Q: What does r2SCAN+rVV10 give for the reaction NH3 → NH2* + H* (dissociative adsorption) on adsorbate-free Au(111) (1.16 nm² cell)?
A: The TS bond length of the H–N bond that is cleaved is 1.97 Å and the lower limit of the transition-state imaginary frequency is 473 1/cm.

Q: What does r2SCAN+rVV10 give for the reaction O-H* + Sn(hmds)2 → O-Sn(hmds)* + SiMe3(NHSiMe3) (first ligand exchange; hmds = bis(trimethylsilyl)amido) on rutile SnO2(110), hydroxylated with 4.7 terminal OH/nm² and 4.7 bridging OH/nm² (1.29 nm² cell) (remark: crowded by its periodic images; other bonds change too; sensitive to the slab's thickness)?
A: The d(H–N) at the TS (bond formed) is 1.53 Å, the d(Sn–O) at the TS (bond formed) is 2.08 Å, the TS bond length of the O–H bond that is cleaved is 1.10 Å, the TS bond length of the Sn–N bond that is cleaved is 2.29 Å and the lower limit of the transition-state imaginary frequency is 343 1/cm.

Task: estimate the r2SCAN+rVV10 result for the reaction N-H* + Sn(tBu)(NMe2)3 → N-Sn(tBu)(NMe2)2* + HNMe2 (first ligand exchange) on (0001) surface of β-Si3N4 covered with NH2 (6.0 nm⁻²) and NH (6.0 nm⁻²) (1.50 nm² cell).
Answer: TS bond length of the new H-N bond 1.19 Å, TS bond length of the new Sn-N bond 2.58 Å, TS bond length of the scissile N-H bond 1.45 Å, TS bond length of the scissile Sn-N bond 2.19 Å and lower limit of the transition-state imaginary vibrational frequency 830 1/cm

Task: estimate the r2SCAN+rVV10 result for the reaction O-W(NtBu)2(NMe2)* + NH3 → O-W(NtBu)(NH2)(NHtBu)(NMe2)* (addition across a double bond; following O-H* + W(NtBu)2(NMe2)2 → O-W(NtBu)2(NMe2)* + HNMe2; the grafted W is bonded to one O of the surface) on (101) surface of α-cristobalite SiO2 with 4.9 Q³ silanols per nm² (1.63 nm² cell).
Answer: TS bond length of the new H-N bond 1.19 Å, TS bond length of the new W-N bond 2.74 Å, TS bond length of the scissile N-H bond 1.43 Å and lower limit of the transition-state imaginary vibrational frequency 1063 1/cm